monoclinic hafnium germanate (C2/c, No. 15), vanadium incorporated on the hafnium sublattice, 1 in 4 by B3LYP (remark: doubtful) => computed widest DOS gap near the Fermi level EF 3.108 eV, net spin magnetisation per cell 1 Bohr magnetons
HgZn3S3Se (P3m1), Au substituting for Hg, 1 in 4 by HSE06 => computed widest DOS gap near the Fermi level EF 0.887 eV, computed E_gap (HOMO-LUMO) 0.000 eV
orthorhombic ordered Ba0.2Sr0.8O (Immm, No. 71), neutral missing oxygen atom (site 3 of 3), 30-atom cell by PBEsol+D3(BJ) (remark: doubtful: a missing or small moment may come from starting with too little spin, or none) => computed widest DOS gap near the Fermi level EF 2.065 eV, computed E_gap (HOMO-LUMO) 0.000 eV
monoclinic ordered MoSe0.25S1.75 (Cm, No. 8) by HSE06@PBE => computed widest DOS gap near the Fermi level EF 1.243 eV, computed E_gap (HOMO-LUMO) 1.243 eV